Calculated properties

| crystal | symmetry | system | theory | remark | net spin on all the C atoms [electrons] | net spin on all the F atoms [electrons] | net spin on all the Si atoms [electrons] |
|---|---|---|---|---|---|---|---|
| 3C-SiC | F-43m, no. 216 | F_{C}, 3C polytype, charge +2, spin 1/2, about C3v symmetry | r2SCAN on HSE06 geometries | probably depends on the cell's size | 0.18 | 0.05 | 0.78 |